Calculated properties

Task: estimate the SevenNet-l3i5 (machine-learned potential) result for the (100) CoPd3Ni4 surface (space group I4/mmm, No. 139) (slab thickness = 9.2 Å).
Answer: E_surf 1.68 J m-2

Task: estimate the PBEsol+U+SOC result for CrPO5 (space group P4/n, No. 85).
Answer: theoretical electronic band gap 1.83 eV

Task: estimate the PBEsol result for the (010) surface of InTeS (space group Cmcm) (13.8 Å film).
Answer: E_surf 0.67 J m-2

Task: estimate the r²SCAN result for substitutional Pb on the Al site (PbAl) (next to 6 Al, 4 Cu and 4 Rh) in RhCu2Al3 (space group P4/mmm, No. 123) (on 1 of 12 sublattice sites).
Answer: unit-cell parameter a 3.061 angstrom, length of lattice vector c 8.729 angstrom, average distance from the dopant site to its 14 nearest neighbors 2.889 angstrom and change in cell volume per atom 4.407 %

Q: What does MS2 give for Ta3V3Si2Ge (space group P-6, No. 174) (remark: doubtful: it includes the strain energy of another functional's geometry)?
A: The mixing energy relative to TaVGe and TaVSi in the P-62m structure is -10.65 meV/atom.

Task: estimate the GAM result for substitutional Mg on the Sc site (MgSc) in ScCu2O4 (space group C2/c, No. 15) (on 1 of 4 sublattice sites) (remark: doubtful: the cells may differ in a second way, such as a distortion that only some of them made, so their differences needn't come from the stated change).
Answer: near-Fermi-level density of states (DOS, window half-width ≈ 0.4 eV) 0.394 states/eV per atom

Task: estimate the HSE06 result for MgHfPtPd (space group F-43m, No. 216).
Answer: theoretical electronic band gap 0.00 eV

Task: estimate the mBEEF result for the (110) Cr4Fe5 surface (space group I4/mmm, No. 139) (slab thickness = 11.8 Å) (remark: doubtful: it includes the strain energy of another functional's geometry).
Answer: E_surf 2.95 J m-2